{"compound": "MnFe2Ni", "space_group": "R-3m", "method": "DFT (r2SCAN)", "remark": "doubtful", "modulus of rigidity (Hill average) [GPa]": 61.18, "E_VRH [GPa]": 161.7, "C11 [GPa]": 270.4, "C12 [GPa]": 102.5, "C13 [GPa]": 71.53, "C33 [GPa]": 331.0}
{"compound": "Cu₂Si", "space_group": "P6̄2m", "method": "PET-MAD-S 1.6 (machine-learned potential)", "modulus of rigidity (Hill average) [GPa]": 37.75, "E_VRH [GPa]": 103.1, "C11 [GPa]": 222.1, "C12 [GPa]": 105.6, "C13 [GPa]": 86.66, "C33 [GPa]": 170.1}
{"compound": "CoPt₇Ge₄", "space_group": "Pm", "method": "PET-OMat-S (machine-learned potential)", "modulus of rigidity (Hill average) [GPa]": 23.05, "E_VRH [GPa]": 65.91, "ω_max(Γ) of the simulation cell [cm⁻¹]": 244.3, "Voigt-Reuss-Hill Poisson ratio ν_VRH": 0.430, "longitudinal acoustic velocity (polycrystalline average) [km s⁻¹]": 3.484, "polycrystalline transverse sound velocity [km s⁻¹]": 1.222}
{"compound": "InAu3Sn", "space_group": "Pmmn", "method": "PET-MAD-S 1.6 (machine-learned potential)", "modulus of rigidity (Hill average) [GPa]": 15.11, "E_VRH [GPa]": 42.56, "Voigt-Reuss-Hill Poisson ratio ν_VRH": 0.409, "longitudinal acoustic velocity (polycrystalline average) [km s⁻¹]": 2.756, "polycrystalline transverse sound velocity [km s⁻¹]": 1.084, "Θ_D (elastic) [K]": 131.9}
{"compound": "Hf5Zr3In2Bi2", "space_group": "Imm2", "method": "SevenNet-0 (machine-learned potential)", "remark": "doubtful: it relaxed to a cell whose proportions differ from the given one's by over 8%", "modulus of rigidity (Hill average) [GPa]": 24.74, "E_VRH [GPa]": 68.69, "ω_max(Γ) of the simulation cell [cm⁻¹]": 139.8, "enthalpy of mixing ΔH_mix from the Cmmm end members Hf₄InBi and Zr₄InBi [meV atom⁻¹]": 1.657, "Voigt-Reuss-Hill Poisson ratio ν_VRH": 0.388, "longitudinal acoustic velocity (polycrystalline average) [km s⁻¹]": 3.518}
{"compound": "BaMnP₂S₈", "space_group": "P3̄", "method": "MACE-MPA-0 (machine-learned potential)", "modulus of rigidity (Hill average) [GPa]": 19.15, "E_VRH [GPa]": 46.47, "C11 [GPa]": 68.84, "C12 [GPa]": 16.16, "C13 [GPa]": 13.18, "C33 [GPa]": 34.17}
{"compound": "InGaNb₂O₈", "space_group": "P2", "method": "DFT (r2SCAN)", "modulus of rigidity (Hill average) [GPa]": 70.34, "E_VRH [GPa]": 188.6, "enthalpy of mixing ΔH_mix from the P2/c end members InNbO₄ and GaNbO₄ [meV atom⁻¹]": 15.17, "Voigt-Reuss-Hill Poisson ratio ν_VRH": 0.341, "longitudinal acoustic velocity (polycrystalline average) [km s⁻¹]": 6.936, "polycrystalline transverse sound velocity [km s⁻¹]": 3.408}
{"compound": "CdHg₂Zn₂Te₅", "space_group": "C2", "method": "PET-OMAD-S (machine-learned potential)", "modulus of rigidity (Hill average) [GPa]": 16.12, "E_VRH [GPa]": 43.01, "Voigt-Reuss-Hill Poisson ratio ν_VRH": 0.334, "longitudinal acoustic velocity (polycrystalline average) [km s⁻¹]": 3.101, "polycrystalline transverse sound velocity [km s⁻¹]": 1.549, "Θ_D (elastic) [K]": 163.5}
{"compound": "Mg₄Bi₂N", "space_group": "I4/mmm", "method": "PET-OMat-S (machine-learned potential)", "modulus of rigidity (Hill average) [GPa]": 24.20, "E_VRH [GPa]": 63.74, "C11 [GPa]": 84.57, "C12 [GPa]": 48.93, "C13 [GPa]": 41.07, "C33 [GPa]": 90.72}
{"compound": "Ca₃SO₅", "space_group": "Imm2", "method": "DFT (r2SCAN)", "modulus of rigidity (Hill average) [GPa]": 36.43, "E_VRH [GPa]": 94.46, "Voigt-Reuss-Hill Poisson ratio ν_VRH": 0.296, "longitudinal acoustic velocity (polycrystalline average) [km s⁻¹]": 6.493, "polycrystalline transverse sound velocity [km s⁻¹]": 3.493, "Θ_D (elastic) [K]": 477.8}
{"compound": "Zr2Ge", "space_group": "P-62m", "method": "PET-OMAD-S (machine-learned potential)", "modulus of rigidity (Hill average) [GPa]": 52.44, "E_VRH [GPa]": 136.8, "C11 [GPa]": 189.6, "C12 [GPa]": 85.23, "C13 [GPa]": 88.62, "C33 [GPa]": 150.2}
{"compound": "Cd₈S₂O₃SeTe₂", "space_group": "Pmm2", "method": "SevenNet-0 (machine-learned potential)", "remark": "doubtful: it relaxed to a cell whose proportions differ from the given one's by over 8%", "modulus of rigidity (Hill average) [GPa]": 9.50, "E_VRH [GPa]": 27.01, "ω_max(Γ) of the simulation cell [cm⁻¹]": 335.0, "Voigt-Reuss-Hill Poisson ratio ν_VRH": 0.421, "longitudinal acoustic velocity (polycrystalline average) [km s⁻¹]": 3.535, "polycrystalline transverse sound velocity [km s⁻¹]": 1.303}
{"compound": "Al₂GaB₃N₆", "space_group": "P31m", "method": "PET-MAD-S 1.6 (machine-learned potential)", "modulus of rigidity (Hill average) [GPa]": 141.4, "E_VRH [GPa]": 360.2, "ω_max(Γ) of the simulation cell [cm⁻¹]": 1050, "enthalpy of mixing ΔH_mix from the P3m1 end members AlBN₂ and GaBN₂ [meV atom⁻¹]": -2.789, "Voigt-Reuss-Hill Poisson ratio ν_VRH": 0.274, "calculated Vickers hardness (empirical relation) [GPa]": 21.34}
{"compound": "Sc₃Se", "space_group": "Cmcm", "method": "SevenNet-l3i5 (machine-learned potential)", "modulus of rigidity (Hill average) [GPa]": 16.48, "E_VRH [GPa]": 45.56, "Voigt-Reuss-Hill Poisson ratio ν_VRH": 0.382, "longitudinal acoustic velocity (polycrystalline average) [km s⁻¹]": 4.605, "polycrystalline transverse sound velocity [km s⁻¹]": 2.011, "Θ_D (elastic) [K]": 242.1}
{"compound": "Ga7AlP4As4", "space_group": "P3m1", "method": "MACE-MPA-0+D3(BJ) (machine-learned potential)", "modulus of rigidity (Hill average) [GPa]": 38.10, "E_VRH [GPa]": 99.15, "C11 [GPa]": 132.6, "C12 [GPa]": 62.37, "C13 [GPa]": 45.27, "C33 [GPa]": 179.6}
{"compound": "Ta₃Mo₂Rh", "space_group": "P4/mmm", "method": "MACE-MPA-0 (machine-learned potential)", "modulus of rigidity (Hill average) [GPa]": 91.65, "E_VRH [GPa]": 245.2, "C11 [GPa]": 417.5, "C12 [GPa]": 177.9, "C13 [GPa]": 161.2, "C33 [GPa]": 427.0}
{"compound": "In₅GeSe₃S", "space_group": "Cm", "method": "PET-OMat-S (machine-learned potential)", "modulus of rigidity (Hill average) [GPa]": 20.24, "E_VRH [GPa]": 52.07, "ω_max(Γ) of the simulation cell [cm⁻¹]": 183.0, "Voigt-Reuss-Hill Poisson ratio ν_VRH": 0.286, "longitudinal acoustic velocity (polycrystalline average) [km s⁻¹]": 3.326, "polycrystalline transverse sound velocity [km s⁻¹]": 1.820}
{"compound": "Ca2MgS3", "space_group": "Immm", "method": "SevenNet-0 (machine-learned potential)", "modulus of rigidity (Hill average) [GPa]": 30.85, "E_VRH [GPa]": 79.55, "Voigt-Reuss-Hill Poisson ratio ν_VRH": 0.289, "longitudinal acoustic velocity (polycrystalline average) [km s⁻¹]": 6.360, "polycrystalline transverse sound velocity [km s⁻¹]": 3.462, "Θ_D (elastic) [K]": 413.0}
{"compound": "LaInZnTe₃", "space_group": "P2₁/m", "method": "MACE-MPA-0 (machine-learned potential)", "modulus of rigidity (Hill average) [GPa]": 11.65, "E_VRH [GPa]": 27.63, "Voigt-Reuss-Hill Poisson ratio ν_VRH": 0.186, "longitudinal acoustic velocity (polycrystalline average) [km s⁻¹]": 2.387, "polycrystalline transverse sound velocity [km s⁻¹]": 1.482, "Θ_D (elastic) [K]": 146.5}
{"compound": "B₄AlSbP₂As₂", "space_group": "Imm2", "method": "PET-MAD-S 1.6 (machine-learned potential)", "modulus of rigidity (Hill average) [GPa]": 89.48, "E_VRH [GPa]": 215.8, "ω_max(Γ) of the simulation cell [cm⁻¹]": 743.6, "Voigt-Reuss-Hill Poisson ratio ν_VRH": 0.206, "calculated Vickers hardness (empirical relation) [GPa]": 13.51, "longitudinal acoustic velocity (polycrystalline average) [km s⁻¹]": 7.367}
{"compound": "NbVMoAl", "space_group": "Ama2", "method": "PET-OMAD-S (machine-learned potential)", "modulus of rigidity (Hill average) [GPa]": 72.39, "E_VRH [GPa]": 190.2, "ω_max(Γ) of the simulation cell [cm⁻¹]": 346.4, "enthalpy of mixing ΔH_mix from the Ama2 end members V₂MoAl and Nb₂MoAl [meV atom⁻¹]": 36.23, "Voigt-Reuss-Hill Poisson ratio ν_VRH": 0.314, "longitudinal acoustic velocity (polycrystalline average) [km s⁻¹]": 6.040}
{"compound": "Cd₂TaNbO₇", "space_group": "Cm", "method": "SevenNet-0 (machine-learned potential)", "modulus of rigidity (Hill average) [GPa]": 22.44, "E_VRH [GPa]": 61.96, "ω_max(Γ) of the simulation cell [cm⁻¹]": 865.1, "enthalpy of mixing ΔH_mix from the C2/m end members Cd₂Nb₂O₇ and Cd₂Ta₂O₇ [meV atom⁻¹]": 0.194, "Voigt-Reuss-Hill Poisson ratio ν_VRH": 0.381, "longitudinal acoustic velocity (polycrystalline average) [km s⁻¹]": 4.532}
{"compound": "BaMg₂Ag₄Zn", "space_group": "R3̄m", "method": "PET-OMAD-S (machine-learned potential)", "modulus of rigidity (Hill average) [GPa]": 12.35, "E_VRH [GPa]": 34.00, "C11 [GPa]": 80.57, "C12 [GPa]": 41.64, "C13 [GPa]": 27.45, "C33 [GPa]": 65.19}
{"compound": "Ag2SnSeTe2", "space_group": "Cmc21", "method": "PET-MAD-S 1.6 (machine-learned potential)", "modulus of rigidity (Hill average) [GPa]": 10.04, "E_VRH [GPa]": 27.89, "Voigt-Reuss-Hill Poisson ratio ν_VRH": 0.388, "longitudinal acoustic velocity (polycrystalline average) [km s⁻¹]": 3.070, "polycrystalline transverse sound velocity [km s⁻¹]": 1.311, "Θ_D (elastic) [K]": 139.4}
{"compound": "TaMo₂", "space_group": "Fd3̄m", "method": "PET-OMAD-S (machine-learned potential)", "modulus of rigidity (Hill average) [GPa]": 59.16, "E_VRH [GPa]": 163.6, "C11 [GPa]": 300.7, "C12 [GPa]": 197.3, "C44 [GPa]": 64.71, "ω_max(Γ) of the simulation cell [cm⁻¹]": 370.8}
{"compound": "YRhBi₂", "space_group": "P4/nmm", "method": "PET-MAD-S 1.6 (machine-learned potential)", "modulus of rigidity (Hill average) [GPa]": 23.26, "E_VRH [GPa]": 62.33, "C11 [GPa]": 98.34, "C12 [GPa]": 56.00, "C13 [GPa]": 45.09, "C33 [GPa]": 95.82}
{"compound": "Ge4C", "space_group": "C2/m", "method": "PET-OMat-S (machine-learned potential)", "modulus of rigidity (Hill average) [GPa]": 54.77, "E_VRH [GPa]": 134.1, "Voigt-Reuss-Hill Poisson ratio ν_VRH": 0.224, "calculated Vickers hardness (empirical relation) [GPa]": 8.270, "longitudinal acoustic velocity (polycrystalline average) [km s⁻¹]": 5.330, "polycrystalline transverse sound velocity [km s⁻¹]": 3.178}
{"compound": "In₂GaNSb₂", "space_group": "P3m1", "method": "MACE-MPA-0 (machine-learned potential)", "modulus of rigidity (Hill average) [GPa]": 16.09, "E_VRH [GPa]": 43.59, "C11 [GPa]": 73.24, "C12 [GPa]": 41.13, "C13 [GPa]": 34.33, "C33 [GPa]": 82.61}
{"compound": "TaV₄Mo₅", "space_group": "P4/mmm", "method": "PET-MAD-S 1.6 (machine-learned potential)", "modulus of rigidity (Hill average) [GPa]": 64.76, "E_VRH [GPa]": 172.8, "C11 [GPa]": 296.6, "C12 [GPa]": 110.8, "C13 [GPa]": 113.1, "C33 [GPa]": 295.6}
{"compound": "Ti₂FeIn", "space_group": "P4/mmm", "method": "SevenNet-0 (machine-learned potential)", "modulus of rigidity (Hill average) [GPa]": 30.18, "E_VRH [GPa]": 83.91, "C11 [GPa]": 188.6, "C12 [GPa]": 125.3, "C13 [GPa]": 97.57, "C33 [GPa]": 147.7}
{"compound": "Sc₃PdSn₂", "space_group": "P4/mmm", "method": "SevenNet-l3i5 (machine-learned potential)", "modulus of rigidity (Hill average) [GPa]": 13.82, "E_VRH [GPa]": 39.02, "C11 [GPa]": 102.0, "C12 [GPa]": 56.64, "C13 [GPa]": 62.04, "C33 [GPa]": 97.46}
{"compound": "HfIrRhSn", "space_group": "I4̄m2", "method": "MACE-MPA-0 (machine-learned potential)", "modulus of rigidity (Hill average) [GPa]": 73.21, "E_VRH [GPa]": 195.5, "C11 [GPa]": 268.5, "C12 [GPa]": 161.3, "C13 [GPa]": 158.4, "C33 [GPa]": 286.5}